Calculations on the reaction O-H* + O-SiMe2Cl* → (O)2SiMe2* + HCl (later ligand exchange; following O-H* + SiMe2Cl2 → O-SiMe2Cl* + HCl; the grafted Si is bonded to one O of the surface) on OH-covered a-SiO₂ with 4.1 OH nm⁻² (A = 1.45 nm² per surface cell) with r2SCAN+rVV10 (remark: one patch of a glass that a learned potential made) yield a Si-O bond length of the newly formed bond in the product of 1.68 Å and a H-O bond length of the newly formed bond in the product of 0.97 Å.